Simulation summary

Within HISS, a neutral gallium vacancy defect in Ti3Ga (No. 223) (32-atom host supercell) is found to have a density of states within about 0.4 eV of the Fermi level of 0.889 states/eV per atom.

Within DFT-PBEsol, a (001)-oriented film of Mg4In5Ga (film thickness ~14 Å, plane indexed on the ordered lattice) is found to have a lattice constant a of 5.363 Å, a lattice constant b of 6.347 Å, a mean distance to the nearest neighbour of 2.980 Å and a height between the outermost atoms of 11.84 Å.

Ag2Al2SO3 (No. 5) was studied in MACE-MPA-0 (machine-learned potential) (remark: doubtful: the cell and its end members may not have kept one structure), where its energy of mixing from AgAlS2 and AgAlO2 in the I-42d structure equals -10.07 meV/atom.

A neutral gallium vacancy defect (site 2 of 2) in In2GaN3 (No. 146) (24-atom host supercell) was studied in vdW-DF-cx (remark: doubtful: the moment doesn't fit the electron count, so bands are partly filled on this k-mesh), where its calculated gap between filled and empty levels equals 0.000 eV.

A chromium atom occupying a vanadium lattice site in Ca3VN3 (No. 63) (1 out of 4) was studied in hybrid DFT (HSE06), where its substitution energy equals 1.93 eV.

A neutral Se vacancy (site 1 of 5) in Pb7SSe5Te (Cm) (42-atom cell, from the pure elements) was studied in DFT (r2SCAN), where its formation energy equals 2.58 eV.

Within N12-SX, a (10-11)-oriented tin sesquiselenide surface (No. 167) (d_slab = 8.7 Å) (remark: doubtful: this k-mesh is coarse for a metal) is found to have a work function of 5.08 eV.

Within hybrid DFT (HSE06), a neutral nickel vacancy defect in Li3SbNi2O6 (No. 12) (36-atom host supercell) (remark: doubtful) is found to have a calculated widest gap near the Fermi level of 1.200 eV.

Within HISS, Sc2SbBi (No. 57) is found to have a calculated band gap of 0.00 eV.

Re substituting for Fe in FeSi2 (P4/mmm) (1 in 8) was studied in DFT (LDA), where its density of states within about 0.4 eV of the Fermi level equals 0.349 states/eV per atom.

Within DFT (LDA), LaYBiSc3O9 (No. 8) is found to have a calculated band gap of 3.09 eV.

The (010) surface of NbW (Cmmm) (6.8 Å film) was studied in r²SCAN+rVV10, where its density of states within about 0.2 eV of the Fermi level equals 0.930 states/eV per atom.

Within sX-LDA, Cs2NaMnH6 (No. 164) (remark: doubtful: the k-points may have missed a band edge, or a crossing of bands) is found to have a calculated band gap of 1.46 eV.

Within DFT-PBEsol, a neutral iodine vacancy defect (site 1 of 3) in CuI3 (No. 2) (copper-rich, 32 atoms/cell) is found to have a formation energy of 0.37 eV.

dialuminum trisulfide (No. 36) was studied in HSE06+D3(BJ), where its calculated band gap equals 3.53 eV. Experimentally, Al2S3 (α, P61) has a band gap of 4.1 eV (300 K).

Within r²SCAN+D3(BJ), BiSe2 (C2/m) is found to have a formation energy of -0.35 eV/atom.

Within rMGGAC, Mg2PbSiP4 (No. 82) is found to have a hole mass (harmonic mean over directions) of 0.416 m_e.

Within DFT (r2SCAN), Mg substituting for Rh in TiRh3 (Pm-3m) (1 in 24) is found to have a substitution energy of 0.50 eV.

Within hybrid DFT (HSE06), ZrTiTa2Sn2Te12 (No. 1) is found to have a density of states within about 0.4 eV of the Fermi level of 0.334 states/eV per atom.

Pt2Au19Cu14 (P1) (close pair) was studied in DFT (r2SCAN), where its shortest distance between the two Pt atoms equals 2.809 Å.

A (100)-oriented film of W3MoC4 (~7 Å thick ({11-20} of the parent hexagonal lattice), outermost Mo replaced by Cr) was studied in DFT-PBEsol (remark: doubtful), where its spin polarisation near the Fermi level equals -0.22 % and its largest spin moment on one atom equals 0.399 μB.

Fe substituting for Co (3-fold site) in CoAg (P-3m1) (25% Fe) was studied in DFT (r2SCAN), where its density of states within about 0.4 eV of the Fermi level equals 0.598 states/eV per atom, its spin polarisation near the Fermi level equals -55.70 %, its net spin moment of the cell equals 8.707 μB and its largest spin moment on one atom equals 3.070 μB.

Within DFT (r2SCAN), a (110)-oriented Sr3Rh4Zn2 surface (No. 12) (d_slab = 8.0 Å) is found to have a density of states within about 0.2 eV of the Fermi level of 0.760 states/eV per atom.

Within DFT (r2SCAN), Si5C3 (I-42m) is found to have a lattice constant a of 4.646 Å, a lattice constant c of 9.208 Å, a density of 2.948 g/cm³, a mean distance to the nearest neighbour of 1.964 Å and a mean distance from Si to its 3 nearest neighbours of 2.000 Å.

Within SevenNet-0 (machine-learned potential), MnPt4Co2Ni2 (No. 71) is found to have a shear modulus (Hill average) of 50.41 GPa, a Young's modulus (Hill average) of 139.6 GPa, a highest zone-centre vibration of the computed cell of 231.5 cm⁻¹, an energy of mixing from MnPt4Ni4 and MnPt4Co4 in the I4/mmm structure of -9.339 meV/atom, a Poisson's ratio (Hill average) of 0.384 and a longitudinal speed of sound in a polycrystal of 4.261 km/s.

Within DFT-PBEsol, rock-salt stannous selenide (No. 225) is found to have a longitudinal speed of sound in a polycrystal of 3.971 km/s, a transverse speed of sound in a polycrystal of 2.277 km/s and an elastic Debye temperature of 252.9 K. Measurements on SnSe (Pnma) find a transverse speed of sound of 1250 m/s (ultrasonic pulse echo). Measurements on SnSe (phase not stated) find a Debye temperature of 210 K (80 K). Measurements on SnSe (α, Pnma) find a longitudinal speed of sound of 2.717 km/s.

A neutral sulfur self-interstitial in HfZrCS (No. 160) (28-atom host supercell) was studied in DFT-PBEsol, where its density of states within about 0.4 eV of the Fermi level equals 0.230 states/eV per atom.

Within DFT (r2SCAN), a nitrogen atom occupying an oxygen lattice site (site 1 of 3) in YGaO3 (No. 15) (1 out of 24) (remark: doubtful) is found to have a calculated widest gap near the Fermi level of 2.293 eV.

Within DFT (r2SCAN), Nb2NiSi2 (C2/m) is found to have a bulk modulus of 215 GPa.

Within MACE-MPA-0 (machine-learned potential), Ir3RuO8 (Immm) is found to have an elastic Debye temperature of 433.1 K.

Y3Fe2B2N3 (I4/mmm) was studied in PBEsol+DMFT, where its largest lasting moment of a d shell in the paramagnet equals 0.784 μB, its largest instantaneous moment of a d shell equals 1.869 μB and its mass enhancement of the quasiparticles equals 2.295.

Within DFT-PBEsol, Ti2CuAlPt (Amm2) is found to have a density of states within about 0.4 eV of the Fermi level of 0.967 states/eV per atom.